Calculated properties

According to RPA, on RPBE's structures, rhombohedral HfTaC2(10-14) (space group R-3m) (sites: 1) has an adsorption energy of O in the RPA of 0.09 eV.
At the the study of a defect (r2SCAN, against HSE06's band edges, with one trapped carrier's self-interaction removed) level, a Cu dopant on a Cd site in orthorhombic CdZn4Se4S (space group Imm2) shows a defect's formation energy in mid-gap, under the growth that favours it of 0.19 eV.
According to r²SCAN, trigonal Hf2TiC3 (space group P-3m1) has a density of 10.40 g/cm³, an energy above competing phases of 40 meV/atom, a cohesive energy of 7.72 eV/atom and a states at Fermi level of 0.13 per eV per atom.
According to the study of a defect (r2SCAN, along one configuration coordinate), a Hf dopant on a vanadium site in tetragonal LaVO4 (space group I41/amd) has a width of the defect's emission band at half its height, at 300 K of 0.60 eV and a defect's Huang-Rhys factor of 20.2.
According to r²SCAN, orthorhombic K2Ag2GeSe4 (space group Fddd) has an electronic permittivity by r2SCAN of 5.62.
At the optB86b-vdW level, PbGeS2 (space group Pmc21) shows a net magnetic moment of 0.00 μB/atom.
According to r²SCAN, Hf5Rh3 (space group P4/mmm) has a volume of 18.3 Å³/atom.
At the r2SCANh level, triclinic InGa17O18(AsO4)6 (space group P1) shows a calculated band gap with spin-orbit coupling of 4.35 eV, a density of 5.26 g/cm³ and an energy above competing phases of 23 meV/atom.
According to r2SCAN+rVV10, monoclinic Ba2ZnO3 (space group C2/c) has a formation energy of -2.52 eV/atom.
According to r2SCAN+rVV10, orthorhombic BaBiO2Cl (space group Cmcm) has a formation energy of -2.30 eV/atom.
According to r2SCAN+rVV10, CaSc4O6 (space group Cmcm) has a shear modulus of 86 GPa and a Young's modulus of 220 GPa.
According to r2SCAN+U, monoclinic TiW7Si16O48 (space group C2) has a bulk modulus of 97 GPa.
According to r²SCAN, cubic La3ScO6 (space group Ia-3) has a formation energy of -3.64 eV/atom.
At the r²SCAN level, La3Tl (space group Pm-3m) shows a shear modulus of 21 GPa and a Young's modulus of 53 GPa.
According to r²SCAN, interstitial He in Ba4Nb2O9 (space group P63/m) has a binding energy of one added He atom of -0.31 eV, a volume that one added He atom takes up of 3.0 Å³ and a change of the cell's net moment with one He atom added of 0.00 μB.
At the r2SCAN+rVV10 level, PF5 (space group P63/mmc) shows a shear modulus of 8 GPa and a Young's modulus of 19 GPa.